Simulation summary

crystal & space group & case & theory & ionization potential [eV] & measured \\
\hline
(11-20)-oriented hexagonal cadmium monosulfide surface & - & 8.4-Å-thick slab & r2SCAN meta-GGA & 6.4 & CdS (P63mc): ionisation energy = 7.21 eV \\
ZnSiN2 & P3m1 & (11-20) surface, 4.6 Å film & revPBE+D3(BJ) & 5.4 & - \\